DFT results

Formula; Theory; Mo-Si distance (new bond in the first product) [Å]; Mo-Si Mayer bond order (new bond in the first product); Hirshfeld charge on the Mo in the first product [e]; H-Cl distance (new bond in the second product) [Å]; H-Cl Mayer bond order (new bond in the second product)
gas-phase silylation Mo((CH3)3CN)2Cl2 + SiH4 → Mo((CH3)3CN)2(SiH3)Cl + HCl; ωB97X-D3(BJ); 2.51; 0.95; 0.59; 1.28; 0.99